Computed values

Compound; Symmetry; Method; Remark; Energy of mixing from Si2GeO6 and GeC2O6 in the C222 structure [meV/atom]
SiGeCO6; P2; MACE-MPA-0+D3(BJ) (machine-learned potential); doubtful: the cell and its end members may not have kept one structure; -4.043